Computed values

Q: What does r2SCAN meta-GGA give for the (010) surface of Al2GaPAs2 (Imm2) (5.9 Å film)?
A: The average distance from each atom to its closest neighbor is 2.394 angstrom, the separation of the film's two opposite outermost atomic planes is 4.421 angstrom and the minimum atomic pair distance r_min is 2.368 angstrom.

Task: estimate the r2SCAN meta-GGA result for the (010) monoclinic Pb4SnS2Se3 surface (Cm, #8) (t_film = 8.5 Å).
Answer: average distance from each atom to its closest neighbor 2.757 angstrom, separation of the film's two opposite outermost atomic planes 6.789 angstrom and minimum atomic pair distance r_min 2.635 angstrom

Q: What does r2SCAN meta-GGA give for the (001) monoclinic K2IrO4 surface (C2/m, #12) (t_film = 5.8 Å)?
A: The average distance from each atom to its closest neighbor is 2.110 angstrom, the separation of the film's two opposite outermost atomic planes is 3.526 angstrom and the minimum atomic pair distance r_min is 1.816 angstrom.

Task: estimate the GGA-PBEsol result for a thin (010)-oriented layer of Ca2MnO4 (≈14-Å-thick layer with the outermost Ca substituted by Mg, indices in the ordered crystal's lattice basis).
Answer: average distance from each atom to its closest neighbor 1.992 angstrom, height difference Δz between the highest and lowest atoms 12.29 angstrom and nearest-neighbor distance between a substituted site and the rest of the film 1.915 angstrom